formula & space group & method & mismatch between 5 × 10⁻⁶/K and the mean linear thermal expansion from 300 to 1000 K by HSE06 [10⁻⁶/K] \\
\hline
wolframite-type ScNbO4 & P2/c & derived from first-order quasi-harmonic phonons in HSE06 (with r²SCAN's k-mesh correction) & 0.8 \\